Computed values

A substitutional O impurity at the Cl site (site 1 of 2) in potassium sodium yttrium chloride KNa2YCl6 in R3 (site fraction 1/18) was studied in DFT (PBEsol), where its total spin magnetic moment of the cell equals 1 μB and its largest on-site spin moment equals 0.816 μB.

A substitutional W impurity at the Ge site in β-NaFeO2-type ZnGeN2 (site fraction 1/8) was studied in DFT (r2SCAN), where its total spin magnetic moment of the cell equals 1.926 μB.

Within DFT (LDA), In substituting for Zn (next to 3 Se and 1 Te) in Cd3Zn2Se3Te2 in P1 (1 in 6) (remark: doubtful) is found to have a total spin magnetic moment of the cell of 0.004 μB and a largest on-site spin moment of 0.001 μB.

S substituting for Cl (site 2 of 2) in RbCl in R3m (7.14% S) was studied in rMGGAC, where its total spin magnetic moment of the cell equals 0.999 μB.

A substitutional vanadium impurity at the Sn site in CdSnPSb in I2_12_12_1 (site fraction 1/8) was studied in DFT (LDA), where its total spin magnetic moment of the cell equals 0.932 μB and its largest on-site spin moment equals 1.589 μB.

Within hybrid DFT (HSE06), a substitutional Se impurity at the Ni site in nickel aluminum oxide NiAl2O4 in I4_1/amd (site fraction 1/4) is found to have a total spin magnetic moment of the cell of 6 μB and a largest on-site spin moment of 1.771 μB.

Within DFT (PBEsol), a substitutional S impurity at the N site (next to 1 C) in CoC4N6 in Pnnm (site fraction 1/24) is found to have a total spin magnetic moment of the cell of 5 μB and a largest on-site spin moment of 1.448 μB.

A substitutional Ti impurity at the vanadium site in magnesium vanadium oxide MgVO3 in Cmcm (site fraction 1/6) was studied in DFT (LDA), where its total spin magnetic moment of the cell equals 5 μB and its largest on-site spin moment equals 1.107 μB.